Simulation summary

1. Al₂EuAs₂O₇ (No. 155): r2SCAN principal EFG component V_zz at the Eu site -6.05 ×10²¹ V/m², EFG asymmetry parameter η at the Eu site 0.00, Eu NQCC (absolute value) 132 MHz, highest NQR transition frequency for Eu 39.6 MHz, principal EFG component V_zz at the Al site -1.55 ×10²¹ V/m², EFG asymmetry parameter η at the Al site 0.00
2. AsSe₆IF₆ (No. 13): r²SCAN+rVV10 principal EFG component V_zz at the As site 0.96 ×10²¹ V/m², EFG asymmetry parameter η at the As site 0.56, As NQCC (absolute value) 7.25 MHz, highest NQR transition frequency for As 3.81 MHz, principal EFG component V_zz at the I site 142 ×10²¹ V/m², EFG asymmetry parameter η at the I site 0.06
3. rubidium cadmium nickel fluoride Rb₂CdNiF₆ (No. 225): r²SCAN+U principal EFG component V_zz at the Rb site 0.00 ×10²¹ V/m², principal EFG component V_zz at the Cd site 0.016 ×10²¹ V/m², EFG asymmetry parameter η at the Cd site 0.00, principal EFG component V_zz at the Ni site 0.00 ×10²¹ V/m², principal EFG component V_zz at the F site 9.60 ×10²¹ V/m², EFG asymmetry parameter η at the F site 0.00
4. K₂In₂B₂P₄O₁₈H₂ (No. 2): r2SCAN principal EFG component V_zz at the K site -1.26 ×10²¹ V/m², EFG asymmetry parameter η at the K site 0.90, K NQCC (absolute value) 1.83 MHz, highest NQR transition frequency for K 1.03 MHz, principal EFG component V_zz at the In site 1.55 ×10²¹ V/m², EFG asymmetry parameter η at the In site 0.66